First-principles data

compound, space group, theory, "electrons per atom (filled shells, Te 5p)", "band centre from the Fermi level (filled shells, Te 5p) [eV]"
Zr2PTe, R3m, r²SCAN, 4.4, -4.40